Simulation summary

| crystal | space group | theory | result |
|---|---|---|---|
| Rb2YMg3F12 | R-3m, no. 166 | HSE | computed gap of one spin 8.77 eV |
| K6Po2Se | Immm, no. 71 | HSE | computed least direct gap 2.41 eV; computed band gap with spin-orbit coupling 1.79 eV; computed least direct gap with spin-orbit coupling 1.86 eV |
| Y6ZnSi2S14 | P3, no. 143 | r²SCAN | gap slope with pressure -38.9 meV/GPa; computed gap slope with log volume 2.71 eV; computed least direct gap slope with log volume 2.69 eV; hydrostatic bulk modulus 69.8 GPa |
| CaNi3(CO3)4 | R32, no. 155 | r²SCAN+U shifted to the HSE06 gap | refractive index at 589 nm (across c) 1.85; refractive index at 589 nm (along c) 1.64 |
| NbFe | Pm-3m, no. 221 | r²SCAN | reflectance (450 nm) 53 %; reflectance (550 nm) 52 %; reflectance (633 nm) 52 %; reflectance (650 nm) 54 % |
| CsPdRu2O8 | C2/m, no. 12 | r²SCAN | net moment 0.00 μB per atom |
| NiCoMnTe3 | P21/m | HSE | computed band gap 0.00 eV |
| Ti2Zn17 | R-3m, no. 166 | r²SCAN | energy of formation -0.07 eV per atom |
| SrLaCoO4 | Cmcm, no. 63 | r²SCAN+U | mean Bader basin volume (Sr) 15.4 Å³; mean Bader basin volume (La) 17.8 Å³; mean Bader basin volume (Co) 7.0 Å³; mean Bader basin volume (O) 12.2 Å³ |
| Fr2AgCmF6 | Fm-3m | r²SCAN | nearest neighbours (Cm–F) 2.27 Å; nearest neighbours (Ag–F) 2.45 Å; nearest neighbours (Fr–F) 3.34 Å |
| Ac2IrHg | R-3m, no. 166 | r²SCAN | reflectance (450 nm) 50 %; reflectance (550 nm) 56 %; reflectance (633 nm) 59 %; reflectance (650 nm) 59 % |
| Sr6RhPt2 | P-31m, no. 162 | r²SCAN | electrons per atom (filled shells, Rh 4d) 9.2; band centre from the Fermi level (filled shells, Rh 4d) -1.42 eV; electrons per atom (filled shells, Pt 5d) 9.6; band centre from the Fermi level (filled shells, Pt 5d) -2.74 eV |